Compound	Symmetry	Functional	Result
V2Mn21C6	P1	r2SCAN meta-GGA	net magnetization 0.20 T; DOS spin polarization at EF -11 %
Sr4AuZn	P4/mmm, No. 123	r2SCAN meta-GGA	G-modulus 11.9 GPa; modulus of elasticity 30.4 GPa; Poisson's ratio ν 0.27; volumetric mass density 4.64 g/cm³; bulk modulus −V(∂P/∂V) 22.1 GPa; Ranganathan–Ostoja-Starzewski anisotropy index 0.18